Crystal; Symmetry; Case; Method; Remark; Result; experiment
AlAsGa3P3; Pmm2, no. 25; neutral Ga-on-As antisite (next to 4 Al), 32-atom simulation cell; GGA-PBEsol; doubtful: the moment doesn't fit the electron count, so bands are partly filled on this k-mesh; "total spin magnetic moment of the cell 1 μB; largest local spin magnetic moment μ_spin 0.170 μB"; -
B2Co3Mn; Fmm2, no. 42; -; GGA-PBEsol; -; "cell length a 4.149 angstrom; unit cell dimension b 7.134 angstrom; unit-cell parameter c 6.950 angstrom"; -
BaLaNO; R3m, no. 160; (11-20) surface, d_slab = 7.5 Å; HSE06 hybrid DFT; -; calculated minimum direct band gap 1.712 eV; -
Sc5Co2; C2/c; (001) surface, 15.8 Å film; HSE06 hybrid DFT; -; calculated bandgap energy 0.00 eV; -
ThGe; Fm-3m; -; GGA-PBEsol; -; electronic DOS in a window of about ±0.4 eV centered on the Fermi energy 0.396 states/eV per atom; -
Hf4S2Se5Te; P3m1; neutral Se-on-S antisite (site 2 of 2), 48-atom cell; HSE06+D3(BJ); -; electronic DOS in a window of about ±0.4 eV centered on the Fermi energy 0.102 states/eV per atom; -
GeSc3Te2; Fddd, no. 70; -; r²SCAN+SOC; -; electronic DOS in a window of about ±0.4 eV centered on the Fermi energy 0.423 states/eV per atom; -
O6SnSrTe; P312, no. 149; (11-20) surface, d_slab = 10.7 Å; HSE06 hybrid DFT; -; calculated minimum direct band gap 3.519 eV; -
MgNi2Pd2Pt4; Imm2, no. 44; -; GGA-PBEsol; -; magnetic moment per atom 0.15 Bohr magnetons per atom; -
PS3Se4Y8; R-3m, no. 166; neutral Se-site vacancy (site 2 of 2), 32 atoms per supercell, pure elements as reference; GGA-PBEsol; -; E_form 3.86 eV; -
Ca4Ir2N4PdPt; Fmmm, no. 69; -; mBEEF; doubtful: it includes the strain energy of another functional's geometry; mixing energy relative to Ca2IrPtN2 and Ca2IrPdN2 in the Pmmm structure -2.495 meV per atom; -
chalcopyrite copper indium diselenide; I-42d, no. 122; Fe replacing Cu, with 25% iron; HSE06 hybrid DFT; doubtful: the moment doesn't fit the electron count, so bands are partly filled on this k-mesh; "calculated widest gap in the density of states around E_F 0.459 eV; calculated HOMO-LUMO energy gap ΔE_HL 0.000 eV; total spin magnetic moment of the cell 3.25 μB; largest local spin magnetic moment μ_spin 3.113 μB"; undoped CuInSe2 (chalcopyrite, I-42d): band gap 1.0 eV (298 K)
phosphorus; Amm2, no. 38; neutral vacancy (site 4 of 4), 24 atoms per supercell, pure elements as reference; r²SCAN+rVV10; -; E_form 1.77 eV; -
Mo2Ge3; C2/m; (001) surface, 8.0 Å film; GGA-PBEsol; -; surface energy 1.69 J m⁻²; -
Ge2Nb5Ti; Amm2, no. 38; -; HSE12s; -; average volume per atom 16.7 Å^3/atom; -
Ti8N3O; C2/m; neutral N interstitial, 36-atom cell, from the pure elements; r2SCAN meta-GGA; -; E_form -3.53 eV; -
HfSi2Ta2Zr; I4mm, no. 107; (100) surface, d_slab = 3.8 Å; GGA-PBEsol; -; electronic DOS in a window of about ±0.2 eV centered on the Fermi energy 1.349 states/eV per atom; -
Ta7V6; R-3m, no. 166; (10-11) surface, d_slab = 8.6 Å; GGA-PBEsol; -; electronic DOS in a window of about ±0.2 eV centered on the Fermi energy 1.292 states/eV per atom; -
Ca4Mg3; R-3, no. 148; (10-10) surface, d_slab = 8.6 Å; HSE06 hybrid DFT; -; E_vac − E_F 3.03 eV; -
MnO4Ti; P2/c, no. 13; (001) surface, d_slab = 7.3 Å; HSE06 hybrid DFT; not the ground state; E_vac − E_VBM 7.86 eV; -
Cu4Hg2SSeSn2Te6; Cm, no. 8; -; MACE-MPA-0 (machine-learned potential); -; average volume per atom 29.3 Å^3/atom; -
copper diselenide; -; film, in (10-10) orientation,, approximately 10 Å thick, with Te on the outermost Se sites; r2SCAN meta-GGA; -; calculated bandgap energy 0.00 eV; -
AgCsSe4; P212121, no. 19; (010) surface, d_slab = 8.9 Å; SevenNet-l3i5 (machine-learned potential); doubtful: the cell's symmetry or starting geometry may have kept it from a lower structure; surface energy 0.11 J m⁻²; -
Ag7Cu2; P-1, no. 2; (100) surface, d_slab = 9.6 Å; r2SCAN meta-GGA; doubtful: a label or description may not fit the structure that was computed; surface energy 1.18 J m⁻²; -
ScGaMgO4; R3m; Ag substituting for Mg, 1 in 4; PBE0; -; "calculated HOMO-LUMO energy gap ΔE_HL 2.430 eV; total spin magnetic moment of the cell 1 μB; largest local spin magnetic moment μ_spin 0.479 μB"; -
AlCCrTa; -; film, in (10-10) orientation,, with a thickness of about 8 Å, orientation given in the ordered crystal's own axes; HSE06 hybrid DFT; -; calculated bandgap energy 0.00 eV; -
tau4-Al3FeSi2; Pbcn, no. 60; Co replacing Fe, site fraction 1/4; DFT-LDA; -; energy of substitution 0.07 eV; -
InTi; Pmma, no. 51; (110) surface, d_slab = 10.2 Å; mTASK; -; electronic DOS in a window of about ±0.2 eV centered on the Fermi energy 0.725 states/eV per atom; -
RbSmC2O6; C2/c; (001) surface, 13.3 Å film; r2SCAN meta-GGA; -; electron affinity (EA) 5.34 eV; -
Y4BiTe3; Cmmm; -; AM05; doubtful: it includes the strain energy of another functional's geometry; formation energy from the elements -1.23 eV atom⁻¹; -
CV3Zr3; Fd-3m, no. 227; B replacing C, site fraction 1/4; r2SCAN meta-GGA; -; "cell length a 12.26 angstrom; mean dopant-site bond length (CN = 6) 2.387 angstrom; atomic volume change ΔΩ/Ω_0 1.012 %"; -
La3LuO24W6; P1, no. 1; -; DFT-LDA; doubtful: it includes the strain energy of another functional's geometry; formation energy from the elements -2.96 eV atom⁻¹; -